First-principles data

## C diffusion along the Σ11 (113)[1-10] symmetric tilt grain boundary in bcc Mo
DFT (PBEsol) results
remark: the same calculation in r2SCAN missed its lab check
barrier to interstitial diffusion of C along [1-10]: 2.00 eV
barrier to interstitial diffusion of C along [33-2]: 4.38 eV

## one additional H atom incorporated in an amorphous Ru₃₇Ta₃₇N₂₆ matrix, in one cell, at the most stable site, with nearby atoms Ru 1.68, Ta 2.01, Ta 2.10 Å away
DFT (r2SCAN) results
remark: a learned potential made the glass
vibrational frequency ν_min of H (lowest of 3 modes, fixed host): 779 cm^-1
H local vibrational mode (LVM) frequency (middle of three, fixed host): 1090 cm^-1
highest of the three H vibrational frequencies with host atoms fixed: 1763 cm^-1

## tmeda* → CH₃N(CH₃)CH₂CHN(CH₃)CH₃* + H* on Co/Si-terminated CoSi₂(110), tmeda: tetramethylethylenediamine
optB88-vdW//rev-vdW-DF2 results
remark: the same calculation in rev-vdW-DF2 missed its lab check
energy barrier for the surface reaction from the adsorbed initial state: 0.99 eV
TS energy vs. gas-phase reactant: -0.63 eV

## carbon interstitial near the heterointerface of an amorphous Al₂O₃ film on amorphous InGaZn₄O₇, 1.3 Å into the amorphous Al2O3 from interface 2, bonded to 2 O + 1 Zn at charge +2, bonded to 1 Al + 1 In + 2 O at charge 0
hybrid DFT (HSE06) results
remark: one site in one model; includes a wider rearrangement of the stack; not converged with the cell's size; its depth differs with its charge; this method missed its lab check
effective correlation energy U_eff at charge state +1: -0.66 eV

## O₂* → 2 O* on CH₃-precovered Ru(0001) (5.9 CH₃/nm²), in-plane cell area 1.02 nm²
RPBE//rev-vdW-DF2 results
reverse barrier referenced to the products adsorbed separately: 3.24 eV

## clean (-111)-oriented monoclinic ZrO₂ surface, B atom (bonded to 3 Cl, and to O of the surface) of intact adsorbed BCl3, surface coverage 0.75 nm⁻²
PBEsol ΔSCF on r2SCAN+rVV10 geometries results
remark: not checked against measurements
EB(B 1s) − EB(B 1s of B bonded to 3 Cl in gas-phase BCl₃): -2.32 eV

## WOCl₄* → WCl₄* + O* on Cl-precovered, Si-terminated tetragonal WSi₂(112) (6.4 Cl/nm²), in-plane cell area 1.24 nm²
harmonic transition-state theory on rev-vdW-DF2 results
remark: this method missed its lab check on clean surfaces' barriers; the layer has a lower arrangement that the search missed; the saddle has no imaginary mode on a rigid slab; the surface itself rearranges; the layer rearranges into a higher form than its reference, and a lower one may exist; may include a further rebuilding of the surface; DFT didn't follow the whole path; the saddle is mainly another motion than the bond's breaking; may be too fast, as any rise to the separated fragments isn't counted
log₁₀ of the reaction probability per gas-surface collision at 300 °C, without blocking by the layer: -14.2

## GaN(0001) with an overlayer of Al₂O₃, Ga atom (bonded to 3 N at 1.95 to 1.97 Å and 1 O at 1.96 Å; 5.3 Å from the defect's centre; 0.8 Å into the GaN from the interface at the Ga face (0001) of GaN) at a Ga vacancy (charge 0; spin moment 3 μB; 6.1 Å into the GaN from the interface at the Ga face (0001) of GaN) in a stack
r2SCAN ΔSCF on HSE06 geometries results
remark: atoms' shifts narrowly missed their lab check; one small model of the interface; the glass has partly ordered; the mean of any spin-split line
Ga 2p XPS chemical shift relative to the average binding energy inside defect-free GaN: 0.36 eV

## HfBr₂ adsorbed on the Si-terminated HfSi(210) surface (b < c < a)
rev-vdW-DF2 results
remark: this method missed its lab check
formation energy w.r.t. Hf(s) + HBr(g) + H₂(g): -4.19 eV

## near-interface arsenic vacancy in the Al₂O₃/Ga-terminated GaAs(001) stack, site 7.6 Å inside GaAs from interface 1, where the upper (001) face of GaAs, terminated by cations, meets Al₂O₃, with 4 Ga nearest neighbours
hybrid DFT (HSE06) results
remark: one site in one model; this method missed its lab check; includes rebonding
mass-weighted distortion ΔQ (+1/-1): 15.8 amu^½ Å

## Zr(CH3O)(MeCp)2(CH3) adsorbed on Si-terminated ZrSi2(021) (axes c < a < b)
optB88-vdW//rev-vdW-DF2 results
remark: the same calculation in rev-vdW-DF2 missed its lab check on binding energies
adsorption Gibbs free energy ΔG_ads(T, p) at T = 200 °C and p = 10 Pa, harmonic approximation: 0.06 eV
adsorption Gibbs free energy ΔG_ads(T, p) at T = 300 °C and p = 10 Pa, harmonic approximation: 0.37 eV
adsorption Gibbs free energy ΔG_ads(T, p) at T = 400 °C and p = 10 Pa, harmonic approximation: 0.68 eV

## α-cristobalite SiO₂(101) surface with 4.9 single silanol groups per nm², C atom (in C2CoNO3; bonded to O and Co; one of 2 alike) of the adsorbed product of the step Co(CO)3(NO) → Co(CO)2(NO)* + CO, surface coverage 0.61 nm⁻²
r2SCAN ΔSCF on r2SCAN+rVV10 geometries results
remark: its lab check passed, but had no case like this; the product may have lower forms
C 1s BE (vs. E_vac of the adsorbate-free surface, one-point calibration to experiment): 292.77 eV

## Si(100)-(2×1), with one Br on each dimer atom, one impact of a neutral 15 eV Ar atom, incident along the normal, aimed at a point 0.1 Å from the middle of the widest gap between the top atoms, on a line that passes 1.90 Å from Si 1.2 Å below the top and 0.15 Å from Si 2.5 Å below the top, slab at 0 K
r2SCAN molecular dynamics results
remark: not checked against measurements; the total energy wasn't well conserved; one trajectory, not a mean
kinetic energy of the reflected argon atom: 0.52 eV
final-to-initial energy ratio of scattered Ar: 3.5 %

## beta-Ga2O3 [C2/m], C on O's site next to a vacancy of O, on the O site with 4 Ga neighbours at a mean 2.01 Å and the O site with 3 Ga neighbours at a mean 1.87 Å, net spin 1 μB at charge -1 and 0 μB at charge -2, in a metastable form at charge -1
hybrid DFT (HSE06) results
remark: one charge is never the lowest (negative U); the carrier changes its orbital on the way; the host also self-traps holes; from an extrapolated curve; such barriers missed their lab check, and real ones can be far lower
classical hole-capture energy barrier from the crossing of the configuration-coordinate curves, initial charge -2: 1.15 eV

## short-circuited capacitor of orthorhombic Pca2_1 Hf₀.₅Zr₀.₅O₂(001) with ZrN(001) electrodes, 8-cation-plane film, ordered alloy, ZrN (rock salt) strained in-plane to the film, abrupt interfaces, single domain, P referenced to cubic fluorite, plane 1 at the interface P points away from
r2SCAN+rVV10 results
remark: not checked against measurements
average cation Bader charge in cation layer 7: 2.66 e
average cation Bader charge in cation layer 8: 2.38 e

## wurtzite GaN [P6₃mc], Mn_Ga–Nᵢ pair, charge +1, spin 2, about Cs symmetry, nucleus: Ga with 4 N at 1.93 to 1.96 Å, 3.22 Å from the atom with the most spin, mean of 2 alike
r2SCAN on HSE06 geometries results
remark: a state with opposed spins is lower; not HSE06's ground state; the isotropic part lacks core polarization; in a test radical the isotropic part was over 25% off the all-electron value
Fermi contact term for ⁶⁹Ga: 18.5 MHz
axial hyperfine coupling constant b of ⁶⁹Ga (with A∥ = a + 2b): 1.22 MHz

## InGaZnO₄ [P2/m], Sn_Ga–Zn_Ga pair, cation-ordered structure, total magnetic moment 1 μB for q = +1 and 0 μB for q = 0
DD-r2SCAN + one-dimensional multiphonon theory with HSE06 coupling results
remark: from an extrapolated curve; near or past the s-wave limit, so it only shows fast capture; such values missed their lab check badly, and real capture can be far faster
direct multiphonon hole capture cross-section at 300 K, charge state 0: 5.7e-14 cm²

## cubic Y₂O₃ [Ia-3], point defect Oᵢ, net spin moment: 1 μB for charge +1, 0 μB for charge 0
HISS results
remark: from an extrapolated curve; such barriers missed their lab check, and real ones can be far lower
Marcus barrier for conduction-band electron capture by the +1 charge state: 1.76 eV

## zircon-type HfSiO₄, Y_Hf–Hᵢ pair, charge -1, spin 1/2, about C1 symmetry, nucleus: Hf with 8 O at 2.09 to 2.33 Å, 4.07 Å from the atom with the most spin
PBEsol on HSE06 geometries results
remark: this charge is never the stable one
Voronoi spin population of the atom: 0.013 electrons

## fluorite CaF₂, O_F–O_F pair, charge +1, D2h symmetry, local vibrational mode: the highest of 2, mainly a stretch of O-O
PBEsol at r2SCAN's lattice results
harmonic frequency: 1177 cm^-1

## C2H2 adsorbed on Si/Ti-terminated C54-TiSi2(131) (axes a < b < c)
rev-vdW-DF2 results
remark: this method missed its lab check
adsorption energy, with more negative values meaning stronger binding: -2.89 eV
formation energy with CH₄(g) and H₂(g) as reference states: 1.61 eV

## layered hexagonal (held flat) AlN with Mg on 8.33% of the cation sites and Si on 8.33% of the cation sites, clamped to the wurtzite phase's (0001) plane at -2% biaxial strain, one quasi-random Al40Mg4Si4N48 cell
r2SCAN+rVV10 results
V/N_cation: 18.33 Å^3
c/a ratio: 1.496
mean biaxial stress (tension positive): -47.3 GPa

## an extra Fe atom in hydrogenated amorphous silicon nitride (SiN:H) with 20% H, charge +1, mean over cells' lowest sites
DFT (r2SCAN) results
remark: this method missed its lab check; the glass is a bond-switching model
shortest interatomic distance from Fe: 1.76 angstrom

## hydroxylated monoclinic HfO2(-111), with 2.3 terminal OH and 2.3 bridging OH per nm², band of the bend of OH bonded to two Hf (the 3rd highest in wavenumber of 3 such; one mode per cell) at the reacting site before the step O-H* + HfCp2Cl2 → O-Hf(C5H5)2Cl* + HCl, 1.3 nm² cell
r2SCAN+rVV10 results
remark: such values missed their lab check in r2SCAN+rVV10; other bonds also changed, which the equation doesn't show; less sure, as it couples to atoms that were held
harmonic vibrational frequency: 554 cm^-1
harmonic wavenumber after deuteration (H → D): 426 cm^-1

## SiMe3Cl adsorbed on Ge(111), with one H on each top Ge atom, adsorbed as the whole molecule, 0.80 per square nanometre
ωB97M-V//r2SCAN+rVV10 results
remark: not checked against measurements
Ead (negative values indicate attraction to the surface): -0.35 eV

## wurtzite GaN with Gd on 33.3% of the cation sites, (0001) film at -2% biaxial strain, one quasi-random Ga32Gd16N48 cell, lowest unconstrained path found for polarization reversal in 48 formula units
HSE06 on r2SCAN+rVV10 geometries results
remark: not checked against measurements
polarisation switching barrier: 34.5 meV per formula unit

## orthorhombic Sb₂S₃, point defect Ge_S, Wyckoff position 4c, coordinated by 3 Sb at an average distance of 2.75 Å, most favourable growth conditions, Δμ_Ge = -0.14 eV and Δμ_S = -0.53 eV relative to the elemental phases
r2SCAN+rVV10 with HSE06 band edges results
remark: not checked against measurements
formation energy E_f of the defect with charge +4 for a Fermi level at the top of the valence band: -1.94 eV
formation energy E_f of the defect with charge +3 for a Fermi level at the top of the valence band: -0.86 eV
formation energy E_f of the defect with charge +2 for a Fermi level at the top of the valence band: -0.57 eV
formation energy E_f of the defect with charge +1 for a Fermi level at the top of the valence band: 0.58 eV
formation energy E_f of the defect with charge 0 for a Fermi level at the top of the valence band: 1.32 eV
formation energy E_f of the defect with charge -1 for a Fermi level at the top of the valence band: 2.76 eV

## Ir(MeCp) adsorbed on Ir(111) precovered with 3.7 N per nm², 1.61 nm² cell
RPBE//rev-vdW-DF2 results
remark: the same calculation in rev-vdW-DF2 missed its lab check on clean surfaces; the clean surface's cell may differ in width
change in adsorption energy relative to the clean surface (positive = weaker binding): 0.10 eV

## oxygen vacancy near the a-Al₂O₃/a-SiO₂ interface, 0.9 Å into the amorphous SiO2 from interface 1, total charge 0, reaction: Si-Si + H2O → Si-OH + H-Si
DFT (r2SCAN) results
remark: one path at one site in one model; an end point may not be fully relaxed; more than one step, with one saddle converged; not checked against measurements
energy of the transition state with respect to the neutral site plus free H₂O: 1.61 eV

## crystalline InGaZnO₄ (R3m) at a substitutional Ge doping level of 1.4×10²¹/cm³ (Zn-site fraction 11.1%), Ga and Zn ordered into separate layers, periodic C1h impurity centers in the neutral charge state, lattice vectors from r2SCAN before doping, SOC off
LAK on r2SCAN geometries results
remark: not checked against measurements
EF relative to the CB edge (undoped host, equal number of excess electrons, jellium countercharge): 1.855 eV

## bare rutile GeO2(110), etch step COF2(g) → COF (on 1 O) + F (on 1 Ge) (COF2 breaking its C-F bond), 1.07 nm² cell
r2SCAN+rVV10 results
remark: not checked against measurements; sensitive to the slab's thickness
adsorption energy E_ads before reaction (negative = exothermic): -0.86 eV
reaction energy from separated reactants to product: -1.66 eV

## dmap adsorbed on Al/Cu-terminated η2-CuAl(001) (axes b < c < a), dmap: 1-dimethylamino-2-propoxide
rev-vdW-DF2 results
remark: this method missed its lab check
formation energy ΔEf with respect to gaseous CH₄, H₂O, NH₃ and H₂: 2.14 eV